Experiment gives unstrained AgBr (Fm-3m) a hole mass of 0.79 m_e (single crystal, polaron mass; one of two values from band anisotropy, cyclotron resonance). r²SCAN gives silver(I) bromide [F-43m] (biaxially strained by +1.5% in the (001) plane) a hole mass (harmonic mean over directions) of 0.678 m_e, an energy relative to the unstrained cell of 0.262 meV/atom and a mean in-plane stress, positive in tension of 0.086 GPa.
GGA-PBE predicts that Ba2FeTaO6 [P4/mmm] (+3% biaxial strain in the (001) plane) (remark: not the ground state; doubtful) has an energy relative to the unstrained cell of 19.56 meV/atom.
PET-OMAD-S (machine-learned potential) predicts that ordered GaP$_{0.25}$As$_{0.75}$ [R3m] (ε_[0001] = -4.5%, uniaxial) has an energy relative to the unstrained cell of 17.43 meV/atom and a uniaxial stress, positive in tension of -5.628 GPa.
vdW-DF-C09 gives manganese bromide [P4$_{2}$/mnm] (remark: not the ground state) a volume of 25 Å³ per atom.
r²SCAN predicts that Re$_{2}$W [Fmmm] has a density of states within about 0.2 eV of the Fermi level of 0.843 states/eV per atom.
PET-MAD-S 1.6 (machine-learned potential) gives ZrHf$_{2}$CN$_{2}$ [I4/mmm] ((001) plane strained biaxially by -2.4%, remaining dimensions unchanged) an energy relative to the unstrained cell of 27.68 meV/atom and a mean in-plane stress, positive in tension of -16.66 GPa.
GGA-PBEsol gives Al$_{8}$C$_{3}$Si$_{3}$ [C2/m] a formation energy of 0.2 eV per atom.
r²SCAN predicts that a sheet of Al4TeSe2S (+4% uniaxial strain in its plane, at right angles to a shortest lattice vector) has a lowest optical phonon at the zone centre (negative if imaginary) of 62.18 cm⁻¹.
GGA-PBE gives BiFeSrBaSe$_{6}$ [F-43m] (under 1 GPa) a lattice constant a of 10.38 Å, a density of 5.716 g/cm³, a mean distance to the nearest neighbour of 2.705 Å, a shortest distance from Bi to its first shell of neighbours of 2.773 Å, a longest distance from Bi to its first shell of neighbours of 2.773 Å and a change in volume of -2.265 %.
Experimentally, Cs (Im-3m) has a shear modulus of 0.64 GPa. Experimentally, Cs (bcc, Im-3m) has a Young's modulus of 1.72 GPa. PBE+D3(BJ) predicts that fcc cesium has a density of states within about 0.2 eV of the Fermi level of 1.253 states/eV per atom, a mean Fermi velocity of 5.398 10⁵ m/s, a shear modulus (Hill average) of 0.76 GPa, a Young's modulus (Hill average) of 2.04 GPa, an elastic constant C11 of 2.47 GPa and an elastic constant C12 of 1.99 GPa.
GGA-PBE gives Hf$_{2}$N$_{2}$S [P6$_{3}$/mmc] an electron effective mass of 0.44 electron masses.
r²SCAN predicts that ordered In$_{0.5}$Sc$_{0.5}$N [I-42d] (remark: doubtful: it includes the strain energy of another functional's geometry) has a formation energy of -1.0 eV per atom.
DFT-LDA gives NiPd [P-6m2] a density of states within about 0.2 eV of the Fermi level of 1.968 states/eV per atom, a mean Fermi velocity of 2.153 10⁵ m/s, a spin polarisation near the Fermi level of -79.36 % and a largest spin moment on one atom of 0.792 μB.
WC gives RbAgO [I4/mmm] (-1.5% biaxial strain in the (100) plane) an electron effective mass of 0.50 electron masses.
GGA-PBEsol gives CrPt2CoO4 [P-1] (+1.6% biaxial strain in the (010) plane) a lattice constant a of 2.874 Å, a lattice constant b of 4.827 Å, a lattice constant c of 6.331 Å, a density of 11.09 g/cm³, a mean distance to the nearest neighbour of 1.945 Å and a shortest distance from Co to its first shell of neighbours of 1.918 Å.
GGA-PBEsol gives Ru$_{2}$PbBaO$_{6}$ [P4$_{2}$/mcm] a density of 8.633 g/cm³, a mean distance to the nearest neighbour of 2.114 Å, a lattice constant a of 5.590 Å and a lattice constant c of 7.912 Å.
GGA-PBE gives Mo$_{3}$Ag [R-3m] (keeping the CoMo$_{3}$ lattice) a theoretical band gap of 0.0 eV.
PET-MAD-S 1.6 (machine-learned potential) predicts that Hf2Zr2Si3Ge [Pm] (-2.4% biaxial strain in the (001) plane) has an energy relative to the unstrained cell of 15.21 meV/atom and a mean in-plane stress, positive in tension of -6.080 GPa.
GGA-PBE predicts that YHF [F-43m] has a volume of 13 Å³ per atom.
GGA-PBE gives kalsilite (AlKSiO$_{4}$) [P6$_{3}$] (biaxially strained by +2% in the (0001) plane) a theoretical band gap of 4.5 eV.
SevenNet-0+D3(BJ) (machine-learned potential) predicts that ilmenite-type MgSnO3 [R-3] (-1.5% biaxial strain in the (0001) plane) has a volume of 11 Å³ per atom.
GGA-PBE predicts that rhodium ditelluride [Pnnm] (ε_[010] = +0.5%, uniaxial) has an energy relative to the unstrained cell of 0.210 meV/atom and a uniaxial stress, positive in tension of 0.559 GPa.
HSE03 predicts that AgKTe [P4/nmm] (uniaxially strained by +1.5% along [100], zero transverse strain) has a theoretical smallest direct gap of 1.393 eV.
Tersoff (force field) gives ordered Ge$_{0.75}$Si$_{0.25}$ [R3m] (biaxially strained by -0.75% in the (0001) plane) an energy relative to the unstrained cell of 1.510 meV/atom and a mean in-plane stress, positive in tension of -1.484 GPa.